- hexagonal KHfBr3 in P63/mmc: MS-B86bl calculated band gap 0.00 eV
- orthorhombic YFBr2 in Immm, sheet, 2 layers: r²SCAN+D3(BJ) calculated band gap 4.16 eV
- orthorhombic Ag3AsSe4 in Pmn21: PBEsol calculated band gap 0.00 eV
- LuYO4, (010) film, about 7 Å thick (on the ordered crystal's own axes): PBEsol calculated band gap 2.68 eV
- cubic Cs2NaCrF6 (110) surface in Fm-3m, 6.1 Å film: HSEsol calculated band gap 5.02 eV
- orthorhombic Hf2Ti4SiGeO16 in Immm: r2SCAN calculated band gap 2.23 eV
- hexagonal Sc4InC2S (11-20) surface in P-6m2, 8.4 Å film: LDA calculated band gap 0.00 eV
- monoclinic Sr5AgO6 (010) surface in C2/m, 15.8 Å film: r²SCAN+D4 calculated band gap 0.00 eV
- monoclinic Mg2Zn3S4O in C2: r2SCAN calculated band gap 2.72 eV
- FeRh2Al8, (001) film, about 11 Å thick (on the ordered crystal's own axes), with In for the outermost Al: HISS calculated band gap 0.00 eV
- Hf2ZrC3 in I4/mmm, (110) surface, 4.6 Å film: r²SCAN+SOC calculated band gap 0.00 eV
- cubic Ba2OsH6 (111) surface in Fm-3m, 18.4 Å film: GLLB-SC calculated band gap 3.89 eV
- orthorhombic MgRhSi2 (010) surface in Cmcm, 17.9 Å film: LDA calculated band gap 0.00 eV
- cubic MnRuCoSi in F-43m: PBEsol+DMFT calculated band gap 0.00 eV
- cubic TaSn in P213: PBEsol calculated band gap 0.00 eV
- Sc2HfPd3Ge3 in Amm2, (010) surface, 11.6 Å film: HSE06 calculated band gap 0.00 eV
- orthorhombic PbN3Br (010) surface in Pnma, 4.2 Å film: HSE06 calculated band gap 3.90 eV
- tetragonal SrMg2InGe (100) surface in I4mm, 6.8 Å film: r²SCAN+SOC calculated band gap 0.00 eV
- rhombohedral Ti2Cr2C3N (11-20) surface in R-3m, 5.9 Å film: HISS calculated band gap 0.00 eV
- Sn2SSe3 in P-1, sheet, 1 layer: rev-vdW-DF2 calculated band gap 0.75 eV
- Mo2AsS2 in P21/m: r²SCAN+rVV10 calculated band gap 0.00 eV
- orthorhombic Hf2ZnC in Cmcm: r2SCAN calculated band gap 0.00 eV
- HfZrTa2Si2, (100) film, about 8 Å thick: r2SCAN calculated band gap 0.00 eV
- monoclinic Sn3Ge2S2Se8 in Cm, sheet, 1 layer: HSE06+D3 calculated band gap 1.12 eV